Simulation summary

Compound; Case; Functional; Remark; Initial-state O 1s binding-energy shift (relative to its element's mean in the defect-free film) [eV]; Initial-state O 1s binding-energy shift (relative to the same atom without the defect) [eV]
amorphous InGaZnO4; "O atom (bonded to 2 In and 1 Ga; 3.27 Å from the defect) at an O vacancy holding one H (charge -1; as H on metal; the missing O was bonded to 2 Ga and 1 Zn; nearest metals Ga at 1.6 Å, Zn at 1.6 Å, Ga at 1.9 Å, Zn at 3.6 Å and Ga at 3.8 Å)"; DFT (r2SCAN); "not checked against measurements; a learned potential made the glass; metals trap two of the electrons, and in HSE06 such forms are almost never as stable as charge +1; includes a lasting rearrangement of the glass; without the cell's charged background, about 0.2 eV higher per unit of positive charge; with the core hole its sign may differ"; -0.67; 0.12
In-Ga-Zn oxide (amorphous, 3:1:2 metal atomic ratio); "O atom (bonded to 4 In; 2.81 Å from the defect) at an O vacancy (charge +2; the missing O was bonded to 3 In and 1 Zn; nearest metals In at 2.4 Å, In at 2.5 Å, In at 2.6 Å, Zn at 2.8 Å and In at 3.5 Å)"; DFT (r2SCAN); "not checked against measurements; a learned potential made the glass; without the cell's charged background, about 0.2 eV higher per unit of positive charge; with the core hole its sign may differ"; 0.04; 0.29